Computed values

Calculations on lanthanum copper oxide (LaCuO3) [No. 167] with LDA yield a calculated energy gap of 0.0 eV.
Calculations on intermetallic YCoAl5 [No. 123] (on the lattice of ScCoAl5) with PBEsol yield a calculated energy gap of 0.0 eV.
With HSE06, we obtain for calcium copper oxide (CaCu2O4) [No. 88] a calculated energy gap of 2.3 eV.
With DD-r²SCANH, we obtain for yttrium scandium tungsten oxide (YSc5WO12) [No. 1] (+2% biaxial strain in the (001) plane) a calculated energy gap of 5.3 eV.
Calculations on ordered Si0.5Sn0.5 [No. 51] (+3.6% biaxial strain in the (001) plane, other dimensions held) with SCAN0 yield a calculated energy gap of 0.3 eV.
Calculations on tin mercury lead sulfide (Sn3Hg2PbS6) [No. 162] with LDA (VWN) yield a calculated energy gap of 0.0 eV.
Calculations on ScAl3N4 [Amm2] (-2.4% uniaxial strain along [010], other dimensions held) with PBEsol yield a calculated energy gap of 2.8 eV.
Calculations on Zr3Ti3Ge2P [P-62m] with r²SCAN yield a calculated energy gap of 0.0 eV.